According to r²SCAN with HSE06 band edges, a Mg-on-Hf antisite defect in Hf2MgO5 in Cmcm (growth conditions giving the lowest defect formation energy) (remark: further charges may be stable) has a formation energy for EF in the middle of the band gap of 0.14 eV.
According to r²SCAN + spin-orbit coupling, IrRu2Cr in Pnma has a μ_orb of Ir (spins ∥ b) of 0.011 μ_B.
At the r²SCAN level, 197Au Mössbauer spectroscopy of GaAuMn4N2 in P-6m2 shows a quadrupole splitting ΔEQ of Au of -0.92 mm/s, a principal EFG component Vzz at the Au site of -7.86 ×10²¹ V/m² and a ηQ(Au) of 0.78.
At the r²SCAN+rVV10 level, BaBi3 in Cmcm shows a VLT (10 nm film) of 41 %.
According to r²SCAN, SiGe(001) covered by Au2Bi has a γ_int of 0.35 J m⁻².
According to r²SCAN, 193Ir Mössbauer spectroscopy of IrCaGe3 in I4mm has a quadrupole splitting ΔEQ of Ir of -0.29 mm/s, a principal EFG component Vzz at the Ir site of -1.87 ×10²¹ V/m² and a ηQ(Ir) of 0.00.
According to r²SCAN with HSE06 band edges, C on the O site in cristobalite-type BAsO4 (growth conditions giving the lowest defect formation energy) (remark: further charges may be stable) has an E_f(q = +3, EF = E_VBM) of 0.03 eV.
According to r²SCAN + spin-orbit coupling, Ru2MgSr6O12 in C2/m has a Ru orbital moment for magnetization along [101] of -0.013 μ_B and a μ_orb of Ru (spins ∥ b) of -0.013 μ_B.
At the r²SCAN+rVV10 level, CuO2F in C2221 shows a VLT (10 nm film) of 46 %.
According to r²SCAN, Sc3Co2Cu in P4/mmm has an AU of 0.14.
According to r²SCAN with HSE06 band edges, Sn on Sb's site in SbP5O14 in Pnma (in the growth that favours it most) has a formation energy for EF in the middle of the band gap of 0.89 eV.
According to r²SCAN, Nb2Co2Al in P4/mbm has a ΘCW of -236 K.